Task: estimate the HSE06 on r²SCAN geometries result for a Zn atom (neighbours O at 1.87, 1.90 and 1.93 Å; nearest metal In at 2.99 Å; 1.94 Å from the defect) at an O vacancy (charge +2; the missing O was bonded to 1 In and 3 Zn; nearest metals Zn at 1.9 Å, Zn at 2.1 Å, In at 2.6 Å, Zn at 2.9 Å and Ga at 3.3 Å) in a-InGaZnO4 (cooling rate 270 K/ps) (remark: such values missed their lab check; a learned potential made the glass; includes a lasting rearrangement of the glass).
Answer: ⁶⁷Zn quadrupole coupling constant (C_Q) 50.0 MHz and EFG asymmetry parameter η 0.28